hybrid DFT (HSE06) gives the vacancy-C pair (Va_B–C_B) in cubic boron nitride (charge 0, spin 1, about Cs symmetry, nucleus: B with 4 N at 1.51 to 1.58 Å, 3.04 Å from the atom with the most spin, mean of 2 alike) a ¹¹B quadrupolar coupling constant C_Q of -0.46 MHz, an asymmetry parameter of the electric-field-gradient (EFG) tensor of 0.54, a ∫(ρ↑ − ρ↓) dV over the atom's Voronoi cell of -0.008 electrons, a s-projected spin magnetization within the atom's PAW sphere of -0.004 electrons and a N_p↑ − N_p↓ in the atom's PAW sphere of -0.012 electrons.